- α-cristobalite SiO2(101) with 4.9 single silanols per nm², band of the bend of CH bonded to two C and O (mixed with the umbrella of CH3 bonded to C; 6 modes per cell) at the reacting site after the step O-H* + Hf(OiPr)4 → O-Hf(OiPr)3* + iPrOH, 1.6 nm² cell: PBEsol (remark: not checked against measurements; another conformer than in r2SCAN+rVV10; the product may have lower forms; rough, from few k-points) in-plane IR intensity per cell (x + y) 20 km/mol